With r²SCAN, we obtain for TaTiGe2Si2 (F222) (with the lattice vectors of HfTiGe2Si2) a density of states within about 0.2 eV of the Fermi energy of 0.305 states/eV per atom, an orientationally averaged unscreened plasma frequency of 4.290 eV and a bulk resistivity × MFP, directional mean of 19.30 10⁻¹⁶ Ω m².
Calculations on CrB-type CaSi (Cmcm) with WC yield a density of states within about 0.2 eV of the Fermi energy of 0.461 states/eV per atom and an average band velocity magnitude at E_F of 3.733 10⁵ m/s.
Calculations on InBP2 (P3m1) with GGA-PBE yield a density of states within about 0.2 eV of the Fermi energy of 0.106 states/eV per atom.
With r²SCAN, we obtain for Ti2VCN2 (I4/mmm) a density of states within about 0.2 eV of the Fermi energy of 0.398 states/eV per atom, a G_VRH of 206.2 GPa, a Hill Young's modulus E_H of 502.1 GPa, an elastic constant C11 of 603.0 GPa, an elastic constant C12 of 202.9 GPa and an elastic constant C13 of 129.8 GPa.
Calculations on Ru2GeSi (P4/mmm) with LDA (VWN) (remark: doubtful) yield a density of states within about 0.2 eV of the Fermi energy of 0.152 states/eV per atom.
With r²SCAN, we obtain for TaW (Pm-3m) a density of states within about 0.2 eV of the Fermi energy of 0.707 states/eV per atom, an average band velocity magnitude at E_F of 6.949 10⁵ m/s, an orientationally averaged unscreened plasma frequency of 8.098 eV and a bulk resistivity × MFP, directional mean of 6.168 10⁻¹⁶ Ω m².
Calculations on Rh2CuAl (P4/mmm) with GGA-PBEsol yield a density of states within about 0.2 eV of the Fermi energy of 1.018 states/eV per atom, an average band velocity magnitude at E_F of 2.676 10⁵ m/s, a G_VRH of 88.85 GPa, a Hill Young's modulus E_H of 234.7 GPa, an elastic constant C11 of 371.2 GPa and an elastic constant C12 of 102.5 GPa.
Calculations on Hf2TaC3 (P-3m1) with r²SCAN yield a density of states within about 0.2 eV of the Fermi energy of 0.213 states/eV per atom, a G_VRH of 217.4 GPa, a Hill Young's modulus E_H of 516.9 GPa, an elastic constant C11 of 561.2 GPa, an elastic constant C12 of 129.7 GPa and an elastic constant C13 of 139.7 GPa.
Calculations on NaPd (Fd-3m) with GGA-PBE (remark: doubtful) yield a density of states within about 0.2 eV of the Fermi energy of 0.361 states/eV per atom.
Calculations on MoVC (P3m1) with LDA yield a density of states within about 0.2 eV of the Fermi energy of 0.476 states/eV per atom and an average band velocity magnitude at E_F of 4.685 10⁵ m/s.
With optB88-vdW, we obtain for B2 WMo a density of states within about 0.2 eV of the Fermi energy of 0.522 states/eV per atom, an orientationally averaged unscreened plasma frequency of 7.633 eV and a bulk resistivity × MFP, directional mean of 6.706 10⁻¹⁶ Ω m².
Calculations on TiRhAl2 (P4/mmm) with GGA-PBEsol yield a density of states within about 0.2 eV of the Fermi energy of 0.727 states/eV per atom, an average band velocity magnitude at E_F of 3.770 10⁵ m/s, a G_VRH of 68.75 GPa, a Hill Young's modulus E_H of 180.0 GPa, an elastic constant C11 of 218.3 GPa and an elastic constant C12 of 139.2 GPa.
Calculations on TaMoC2 (P-6m2) with GGA-PBE yield a density of states within about 0.2 eV of the Fermi energy of 0.501 states/eV per atom and an average band velocity magnitude at E_F of 3.718 10⁵ m/s.
As measured, Rb (Im-3m) at ambient pressure has a plasma energy of 3.65 eV (from optical plasma edge, core polarisation neglected). Calculations on Rb (Im-3m) (P = 4.5 GPa) with GGA-PBE yield a density of states within about 0.2 eV of the Fermi energy of 0.860 states/eV per atom, an average band velocity magnitude at E_F of 6.196 10⁵ m/s, an orientationally averaged unscreened plasma frequency of 4.330 eV and a bulk resistivity × MFP, directional mean of 17.30 10⁻¹⁶ Ω m².
Calculations on NiAs-type SnCu (+2% axial strain along [0001] at fixed cross-section) with PW91 yield a density of states within about 0.2 eV of the Fermi energy of 0.347 states/eV per atom, an average band velocity magnitude at E_F of 11.53 10⁵ m/s, an E_strained − E_unstrained of 3.331 meV per atom and a uniaxial stress (tension positive) of 2.636 GPa.
With LDA, we obtain for ZrTiN2 (R-3m) a density of states within about 0.2 eV of the Fermi energy of 0.377 states/eV per atom and an average band velocity magnitude at E_F of 6.991 10⁵ m/s.
Calculations on A15 Nb3Ga with SCAN yield a density of states within about 0.2 eV of the Fermi energy of 1.383 states/eV per atom.
Calculations on YB6 (Pm-3m) with GGA-PBE yield a density of states within about 0.2 eV of the Fermi energy of 0.123 states/eV per atom.
With r²SCAN, we obtain for Ru2Ti3 (I4/mmm) (on the lattice of Ru2Al3) a density of states within about 0.2 eV of the Fermi energy of 0.438 states/eV per atom.
With GGA-PBEsol, we obtain for L12 ScPt3 (Pm-3m) a density of states within about 0.2 eV of the Fermi energy of 0.672 states/eV per atom, an average band velocity magnitude at E_F of 3.925 10⁵ m/s, an orientationally averaged unscreened plasma frequency of 4.893 eV and a bulk resistivity × MFP, directional mean of 10.22 10⁻¹⁶ Ω m².
With optB88-vdW, we obtain for V (Im-3m) (+0.75% biaxial strain parallel to (110)) a density of states within about 0.2 eV of the Fermi energy of 1.823 states/eV per atom, an average band velocity magnitude at E_F of 3.898 10⁵ m/s, an E_strained − E_unstrained of 0.561 meV per atom and a ⟨σ_∥⟩ (tension positive) of 0.826 GPa.
With PW91, we obtain for Mg2Zn (Fm-3m) a density of states within about 0.2 eV of the Fermi energy of 0.479 states/eV per atom and an average band velocity magnitude at E_F of 9.186 10⁵ m/s.
With GGA-PBEsol, we obtain for TiMoC (R3m) a density of states within about 0.2 eV of the Fermi energy of 0.722 states/eV per atom, an average band velocity magnitude at E_F of 2.638 10⁵ m/s, an orientationally averaged unscreened plasma frequency of 3.444 eV, a basal-plane Drude plasma energy ħω_p of 3.351 eV, a Drude plasma energy ħω_p along the c axis of 3.624 eV and a bulk resistivity × MFP, directional mean of 13.07 10⁻¹⁶ Ω m².
With LAK, we obtain for antifluorite Mg2Sn a density of states within about 0.2 eV of the Fermi energy of 0.062 states/eV per atom.